α-cristobalite SiO2(101) with 4.9 Q³ silanols/nm², Hf atom (in C6H20Hf2N3O3; bonded to 3 O, and to 2 O of the surface) of the adsorbed product of the step Hf-O-H* + Hf(NMe2)4 → Hf-O-Hf(NMe2)3* + HNMe2 (earlier: HfCl4 binds at O-H and loses Cl as HCl, then H2O replaces the grafted group's Cl with OH, releasing HCl (three times)), adsorbed at a surface density of 0.61 × 10¹⁴ per cm² by PBEsol ΔSCF on r2SCAN+rVV10 geometries (remark: its lab check passed, but had no case like this; its calibration, in a metal, may not carry over; the product may have lower forms; less sure, as electrons probably drifted into a level that the hole pulls down; less sure for a transition metal in a compound) → binding energy E_b of the hafnium 4f7/2 level with respect to the vacuum level of the surface without adsorbates (calibrated to one measured line) 22.06 eV
surface-hydroxylated m-HfO2(001) (7.6 OH_br/nm²), Hf atom (in C6H17HfN2O; bonded to 2 N and O, and to 3 O of the surface) of the adsorbed product of the step O-Hf(NEtMe)3* + H2O → O-Hf(NEtMe)2(OH)* + HNEtMe (earlier: Hf(NEtMe)4 binds at O-H and loses NEtMe as HNEtMe), adsorbed at a surface density of 0.95 × 10¹⁴ per cm² by PBEsol ΔSCF on r2SCAN+rVV10 geometries (remark: its lab check passed, but had no case like this; its calibration, in a metal, may not carry over; the product may have lower forms; less sure for a transition metal in a compound) → binding energy E_b of the hafnium 4f7/2 level with respect to the vacuum level of the surface without adsorbates (calibrated to one measured line) 20.45 eV
(111) face of TiN with a full O adlayer, one-third H-capped, occupying the positions of the missing next N layer, Hf atom (bonded to 4 I, and to O of the surface) of intact adsorbed HfI4, adsorbed at a surface density of 1.08 × 10¹⁴ per cm² by RPBE ΔSCF on r2SCAN+rVV10 geometries (remark: its lab check passed, but had no case like this; an idealized termination; its calibration, in a metal, may not carry over; less sure for a transition metal in a compound) → Hf 4f7/2 XPS peak position on a Fermi-referenced binding-energy scale calibrated with one measured line 16.42 eV
AlN(10-10) fully covered with Al-NH2 and N-H groups (one NH2 per top Al, one H per top N), Hf atom (in C6H18HfN3; bonded to 3 N, and to 2 N of the surface) of the adsorbed product of the step N-H* + Hf(NMe2)4 → N-Hf(NMe2)3* + HNMe2, adsorbed at a surface density of 1.08 × 10¹⁴ per cm² by HSE06 ΔSCF on r2SCAN+rVV10 geometries (remark: its lab check passed, but had no case like this; its calibration, in a metal, may not carry over; the product may have lower forms; less sure for a transition metal in a compound) → binding energy E_b of the hafnium 4f7/2 level with respect to the vacuum level of the surface without adsorbates (calibrated to one measured line) 19.01 eV
Si0.5Ge0.5(100)-(2×1) slab whose dimer atoms each carry one H, Hf atom (bonded to 4 Cl and H) of intact adsorbed HfCl4, adsorbed at a surface density of 0.82 × 10¹⁴ per cm² by r2SCAN ΔSCF on r2SCAN+rVV10 geometries (remark: its lab check passed, but had no case like this; one random arrangement of the alloy; its calibration, in a metal, may not carry over; less sure, as electrons probably drifted into a level that the hole pulls down; less sure for a transition metal in a compound) → binding energy E_b of the hafnium 4f7/2 level with respect to the vacuum level of the surface without adsorbates (calibrated to one measured line) 22.33 eV
4H-SiC(0001), with one H on each top Si atom, Hf atom (in Cl3Hf; bonded to 3 Cl, and to Si of the surface) of the adsorbed product of the step Si-H* + HfCl4 → Si-HfCl3* + HCl, coverage 1.02 per nm² by PBEsol ΔSCF on r2SCAN+rVV10 geometries (remark: its lab check passed, but had no case like this; its calibration, in a metal, may not carry over; the product may have lower forms; less sure for a transition metal in a compound) → binding energy E_b of the hafnium 4f7/2 level with respect to the vacuum level of the surface without adsorbates (calibrated to one measured line) 21.95 eV
Ru(0001) surface with a 1/4 ML p(2×2) oxygen adlayer in hcp hollow sites, Hf atom (in C6H18HfN3; bonded to 3 N, and to O and 2 Ru of the surface) of the adsorbed product of the step Hf(NMe2)4 → Hf(NMe2)3* + NMe2*, adsorbed at a surface density of 0.99 × 10¹⁴ per cm² by r2SCAN ΔSCF on r2SCAN+rVV10 geometries (remark: its lab check passed, but had no case like this; its calibration, in a metal, may not carry over; the product may have lower forms; less sure for a transition metal in a compound) → Hf 4f7/2 XPS peak position on a Fermi-referenced binding-energy scale calibrated with one measured line 15.09 eV
gaseous dichlorobis(cyclopentadienyl)hafnium (HfCp2Cl2), Hf atom (bonded to 2 Cl and 10 C), free molecule by HSE06 ΔSCF on r2SCAN+rVV10 geometries (remark: its lab check passed, but lacked some of these elements; its calibration, in a metal, may not carry over; less sure for a transition metal in a compound) → Hf 4f7/2 core-electron binding energy (CEBE) relative to vacuum after calibration to a single measured line 22.08 eV
clean RuAl(110) slab, Hf atom (in C11H22HfN3; bonded to 3 N and C, and to Ru and Al of the surface) of reacted HfCp(NMe2)3 (split into C11H22HfN3 (on Al and Ru) and H (on Ru)), adsorbed at a surface density of 1.00 × 10¹⁴ per cm² by RPBE ΔSCF on r2SCAN+rVV10 geometries (remark: its lab check passed, but had no case like this; its calibration, in a metal, may not carry over; other products may be lower; less sure for a transition metal in a compound) → Hf 4f7/2 XPS peak position on a Fermi-referenced binding-energy scale calibrated with one measured line 15.11 eV
Si(100)-(2×1):H with H–Si–Si–H dimers, Hf atom (in C12H30HfN3; bonded to 3 N, and to Si of the surface) of the adsorbed product of the step Si-H* + Hf(NEt2)4 → Si-Hf(NEt2)3* + HNEt2, adsorbed at a surface density of 0.85 × 10¹⁴ per cm² by PBEsol ΔSCF on r2SCAN+rVV10 geometries (remark: its lab check passed, but had no case like this; its calibration, in a metal, may not carry over; the product may have lower forms; less sure for a transition metal in a compound) → binding energy E_b of the hafnium 4f7/2 level with respect to the vacuum level of the surface without adsorbates (calibrated to one measured line) 19.81 eV
(0001)-oriented α-Al2O3 with its surface hydroxylated to 15.3 bridging OH per nm², Hf atom (in ClHf; bonded to Cl, and to 3 O of the surface) of the adsorbed product of the step O-H* + (O)2HfCl2* → (O)3HfCl* + HCl (earlier: HfCl4 binds at O-H and loses Cl as HCl, then the grafted group loses Cl as HCl to another O-H), adsorbed at a surface density of 0.73 × 10¹⁴ per cm² by r2SCAN ΔSCF on r2SCAN+rVV10 geometries (remark: its lab check passed, but had no case like this; its calibration, in a metal, may not carry over; the product may have lower forms; less sure for a transition metal in a compound) → binding energy E_b of the hafnium 4f7/2 level with respect to the vacuum level of the surface without adsorbates (calibrated to one measured line) 20.18 eV
bare β-Si3N4(10-10), Hf atom (in Cl2Hf; bonded to 2 Cl, and to 3 N of the surface) of reacted HfCl4 (split into Cl2Hf (on N and Si) and 2 × Cl (on Si)), coverage 0.76 per nm² by PBEsol ΔSCF on r2SCAN+rVV10 geometries (remark: its lab check passed, but had no case like this; its calibration, in a metal, may not carry over; other products may be lower; less sure, as electrons probably drifted into a level that the hole pulls down; less sure for a transition metal in a compound) → binding energy E_b of the hafnium 4f7/2 level with respect to the vacuum level of the surface without adsorbates (calibrated to one measured line) 22.50 eV
adsorbate-free Mo(110), Hf atom (bonded to 4 Br, and to 4 Mo of the surface) of intact adsorbed HfBr4, adsorbed at a surface density of 0.89 × 10¹⁴ per cm² by RPBE ΔSCF on r2SCAN+rVV10 geometries (remark: its lab check passed, but had no case like this; partly dissociated, with a bond stretched by over 18%; its calibration, in a metal, may not carry over; less sure for a transition metal in a compound) → Hf 4f7/2 XPS peak position on a Fermi-referenced binding-energy scale calibrated with one measured line 15.13 eV
bare anatase TiO2(101), Hf atom (in C6H18HfN3; bonded to 3 N, and to 3 O of the surface) of the adsorbed product of the step Hf(NMe2)4 → Hf(NMe2)3* + NMe2*, coverage 0.86 per nm² by PBEsol ΔSCF on r2SCAN+rVV10 geometries (remark: its lab check passed, but had no case like this; its calibration, in a metal, may not carry over; the product may have lower forms; less sure for a transition metal in a compound) → binding energy E_b of the hafnium 4f7/2 level with respect to the vacuum level of the surface without adsorbates (calibrated to one measured line) 21.39 eV